formula  system  method  result
Y:Hf0.5Zr0.5O2 in the antipolar Pbca phase, 12.5 cation% Y, with compensating V_O on 3.12% of O sites  Hf14Zr14Y4O62 SQS supercell, one configuration, matched to the polar phase's (001) plane at +2% biaxial strain, own lowest-energy orientation  r2SCAN+rVV10  effective coordination number of O 3.4; mean bond length of oxygen atoms 2.154 angstrom
Ca/O co-doped AlN (2.08% Ca on metal sites, 2.08% O on anion sites) constrained to the flat-layered hexagonal geometry  fully relaxed Al47CaN47O supercell, one special quasi-random structure  r2SCAN+rVV10  effective coordination number of O 3.2; mean bond length of oxygen atoms 1.901 angstrom
Hf0.5Zr0.5O2:Sc,H (Pbcn, Sc cation fraction 3.12%, H anion fraction 1.56%)  fully relaxed Zr16Hf15ScO63H supercell, one special quasi-random structure  r2SCAN+rVV10  effective coordination number of O 2.9; mean bond length of oxygen atoms 2.086 angstrom; effective coordination number of H 3.0; mean bond length of hydrogen atoms 2.187 angstrom
layered hexagonal (held flat) ZnO with Li on 16.7% of the cation sites and Ga on 16.7% of the cation sites  stress-free, one quasi-random Zn32Li8Ga8O48 cell  r2SCAN+rVV10  effective coordination number of O 4.3; mean bond length of oxygen atoms 1.997 angstrom